Simulation summary

| crystal | space group | system | functional | result |
|---|---|---|---|---|
| monoclinic HfO₂ | - | interstitial Li atom neighboring La replacing Hf (Liᵢ–La_Hf), +2 charge state, S = 1, near-C1 symmetry | DD-PBE0 on HSE06 geometries | total hafnium spin population -0.06 electrons; total lanthanum spin population 0.04 electrons; total lithium spin population -0.01 electrons; total oxygen spin population 2.02 electrons |
| ordered Hf₀.₅Zr₀.₅O₂ | Pc | W replacing Hf neighboring N replacing O (W_Hf–N_O), polar orthorhombic phase, Hf and Zr in alternate (001) planes, charge -1, spin 1, on the O site with 2 Hf and 2 Zr at a mean 2.19 Å, about C1 symmetry | DD-PBE0 on HSE06 geometries | total hafnium spin population 0.04 electrons; total nitrogen spin population 0.07 electrons; total oxygen spin population 0.34 electrons; total tungsten spin population 1.48 electrons; total zirconium spin population 0.08 electrons |